Computed values

PaSi2 in P6/mmm
functional: DFT-r2SCAN
unscreened plasma energy of free electrons: 4.78 eV
least unscreened plasma energy over polarisations: 3.65 eV
lowest plasmon: 16.68 eV
plasmonic quality −ε1/ε2 at 633 nm: 0.17
sunlight absorbed by an opaque piece: 40 %
daylight through a 10 nm film: 30 %

YScNi2Zn in Imm2
functional: DFT-r2SCAN
formation energy: -0.4 eV per atom